DFT results

Hf6BGe2 (space group P31m, trigonal) by LDA => density of electronic states g(E) within roughly 0.4 eV on either side of the Fermi level 0.714 states/eV per atom
Zr5Ga4 (space group P6_3/mcm, hexagonal), Hg_Ga (8-fold site), 1 in 16 by r²SCAN => density of electronic states g(E) within roughly 0.4 eV on either side of the Fermi level 0.838 states/eV per atom
Sr2AgGeSi2 (space group Fmmm, orthorhombic), Ga_Si, 1 in 8 by vdW-DF3-opt1 => density of electronic states g(E) within roughly 0.4 eV on either side of the Fermi level 0.288 states/eV per atom
CuCo2Sn2 (space group Pmma, orthorhombic), Al_Sn (6-fold site), 25% Al by TM => density of electronic states g(E) within roughly 0.4 eV on either side of the Fermi level 0.681 states/eV per atom, spin polarization around the Fermi energy -10.61 %, total magnetization of the cell 1.521 μ_B, largest local magnetic moment (spin contribution) 0.558 μ_B